Calculated properties

r²SCAN on r²SCAN+rVV10 geometries gives a C atom (bonded to H, 2 C and Hf; one of 10 alike) of intact adsorbed HfCp2Me2 on hydroxylated monoclinic HfO2(-111), with 2.3 terminal OH and 2.3 bridging OH per nm² (coverage 0.76 per nm²) a ground-state Bader charge of C of -0.19 e, a q_Bader(C) with the core hole (hole charge included) of -1.28 e, an increase in the adsorbate's Bader electron population with the core hole (an overestimate of the charge transfer) of 0.09 and a spread of the C 1s initial-state shifts across like atoms (highest minus lowest) of 0.41 eV.
r²SCAN on r²SCAN+rVV10 geometries gives a C atom (bonded to 3 H and C; C-C 1.52 Å) of intact adsorbed Ru(EtCp)2 on bare β-Si3N4(0001) (coverage 0.67 per nm²) (remark: the surface is metastable, as it has a lower form; partly dissociated, with a bond stretched by over 18%) a ground-state Bader charge of C of 0.03 e, a q_Bader(C) with the core hole (hole charge included) of -1.08 e and an increase in the adsorbate's Bader electron population with the core hole (an overestimate of the charge transfer) of 0.26.
r²SCAN on r²SCAN+rVV10 geometries gives a C atom (in C12H35HfN4; bonded to 3 H and C; one of 4 alike) of reacted Hf(NEtMe)4 (turned into C12H35HfN4 (with H3 from the slab, on O)) on TiN(111) covered by 2/3 ML O + 1/3 ML OH, both on the N sites that continue the bulk lattice (surface coverage 0.62 nm⁻²) (remark: an idealized termination; other products may be lower; the hole is probably overscreened in this small cell) a q_Bader(C) with the core hole (hole charge included) of -1.17 e and an increase in the adsorbate's Bader electron population with the core hole (an overestimate of the charge transfer) of 0.60.
r²SCAN on r²SCAN+rVV10 geometries predicts that a C atom (in C2H6Al; bonded to 3 H and Al; one of 2 alike) of the adsorbed product of the step O-H* + AlMe3 → O-AlMe2* + CH4 on Ge(100)-(2×1) with every dimer capped by one OH and one H, the OH groups aligned on one side of the row (surface coverage 0.78 nm⁻²) (remark: the product may have lower forms) has a ground-state Bader charge of C of -0.61 e, a q_Bader(C) with the core hole (hole charge included) of -1.31 e and an increase in the adsorbate's Bader electron population with the core hole (an overestimate of the charge transfer) of 0.10.
r²SCAN on r²SCAN+rVV10 geometries predicts that a C atom (in a molecule with no bond to the surface; bonded to H, O and 2 C) of intact adsorbed iPrOH on hydroxylated α-quartz SiO₂(0001) (9.7 geminal OH/nm²) (surface coverage 0.70 nm⁻²) has a ground-state Bader charge of C of 0.49 e, a q_Bader(C) with the core hole (hole charge included) of -0.60 e and an increase in the adsorbate's Bader electron population with the core hole (an overestimate of the charge transfer) of 0.07.
r²SCAN on r²SCAN+rVV10 geometries gives a C atom (bonded to H and 2 C) of intact adsorbed hexafluoroacetylacetone (enol) on clean AlN(101̄0) slab (surface coverage 1.08 nm⁻²) (remark: at best metastable, as a reacted form is lower) a ground-state Bader charge of C of 0.08 e, a q_Bader(C) with the core hole (hole charge included) of -1.19 e and an increase in the adsorbate's Bader electron population with the core hole (an overestimate of the charge transfer) of 0.23.
r²SCAN on r²SCAN+rVV10 geometries predicts that a C atom (bonded to H, 2 C and Pt) of intact adsorbed Pt(MeCp)Me3 on clean Ru(0001) (surface coverage 0.99 nm⁻²) (remark: partly dissociated, with a bond stretched by over 18%; at best metastable, as a reacted form is lower) has a ground-state Bader charge of C of -0.07 e, a q_Bader(C) with the core hole (hole charge included) of -1.06 e and an increase in the adsorbate's Bader electron population with the core hole (an overestimate of the charge transfer) of 0.79.
r2SCAN predicts that Ga on Si's site next to interstitial H in 4H-SiC [P63mc] (4H polytype, charge 0, on the Si site with 4 C at 1.89 to 1.90 Å) has an atoms-in-molecules (AIM) charge of one carbon atom 1.7 Å from the defect's center of -2.04 e, an atoms-in-molecules (AIM) charge of one carbon atom 1.9 Å from the defect's center of -2.51 e, a q_Bader(C) averaged over 2 atoms 2.4 Å from the defect center of -2.51 e, a q_Bader(Si) averaged over 2 atoms 2.8 Å from the defect center of 2.79 e, a q_Bader(Si) averaged over 3 atoms 2.9 Å from the defect center of 2.77 e and a q_Bader(C) averaged over 2 atoms 3.2 Å from the defect center of -2.76 e.
r²SCAN on r²SCAN+rVV10 geometries predicts that a C atom (bonded to 3 H and N; C-N 1.49 Å; one of 2 alike) of intact adsorbed Hf(NMe2)4 on Cl-terminated Si₀.₅Ge₀.₅(100)-(2×1) (one Cl per dimer atom) (surface coverage 0.82 nm⁻²) (remark: one random arrangement of the alloy; at best metastable, as a reacted form is lower) has a ground-state Bader charge of C of 0.29 e, a q_Bader(C) with the core hole (hole charge included) of -0.82 e, an increase in the adsorbate's Bader electron population with the core hole (an overestimate of the charge transfer) of 0.17 and a spread of the C 1s initial-state shifts across like atoms (highest minus lowest) of 0.18 eV.
r²SCAN on r²SCAN+rVV10 geometries predicts that a C atom (in a molecule with no bond to the surface; bonded to 2 H and 2 C; one of 4 alike) of intact adsorbed HexSH on hydroxylated α-Al2O3(0001), with 15.3 bridging OH per nm² (coverage 0.73 per nm²) has a ground-state Bader charge of C of 0.06 e, a q_Bader(C) with the core hole (hole charge included) of -1.06 e, an increase in the adsorbate's Bader electron population with the core hole (an overestimate of the charge transfer) of 0.06 and a spread of the C 1s initial-state shifts across like atoms (highest minus lowest) of 0.16 eV.
r²SCAN on r²SCAN+rVV10 geometries predicts that a C atom (bonded to H and 2 C, and to W of the surface) of intact adsorbed ZrCp(NMe2)3 on clean W(110) (surface coverage 0.88 nm⁻²) (remark: partly dissociated, with a bond stretched by over 18%) has a ground-state Bader charge of C of -0.26 e, a q_Bader(C) with the core hole (hole charge included) of -1.20 e and an increase in the adsorbate's Bader electron population with the core hole (an overestimate of the charge transfer) of 0.88.
r²SCAN on r²SCAN+rVV10 geometries gives a C atom (bonded to 2 H, C and S) of intact adsorbed BuSH on hydroxylated monoclinic ZrO2(-111), with 4.5 bridging OH per nm² (coverage 0.75 per nm²) (remark: at best metastable, as a reacted form is lower; a bond of the surface opens) a ground-state Bader charge of C of -0.08 e, a q_Bader(C) with the core hole (hole charge included) of -1.07 e and an increase in the adsorbate's Bader electron population with the core hole (an overestimate of the charge transfer) of 0.16.
r²SCAN on r²SCAN+rVV10 geometries predicts that a C atom (in C11H10Co2O5; bonded to O and Co, and to Ir of the surface; one of 2 alike) of the adsorbed product of the step CCTBA → CO* + C11H10Co2O5* (CCTBA dissociates at its Co-C bond) on clean Ir(111) (surface coverage 0.98 nm⁻²) (remark: the product may have lower forms) has a ground-state Bader charge of C of 0.86 e, a q_Bader(C) with the core hole (hole charge included) of 0.17 e, an increase in the adsorbate's Bader electron population with the core hole (an overestimate of the charge transfer) of 1.04 and a spread of the C 1s initial-state shifts across like atoms (highest minus lowest) of 0.09 eV.